Simulation summary

[rev-vdW-DF2] the reaction MoOBr* → MoO* + Br* on Mo(111) (remark: this method puts whole depositions too far uphill): reaction energy with each species adsorbed separately = -0.07 eV
[rev-vdW-DF2] the reaction (Cp)* → CHCHCHCHCH* on Ru(0001) (remark: not checked against measurements): reaction energy with each species adsorbed separately = -0.11 eV